Simulation summary

- trigonal BaSrCu3 [P3m1]: r2SCAN+rVV10 exfoliation energy 49.2 meV/Å², exfoliation energy 152 meV/atom, layer states at Fermi level 0.68 per eV per atom, layer step in vacuum level 0.20 eV, layer net moment 0.66 μB per formula unit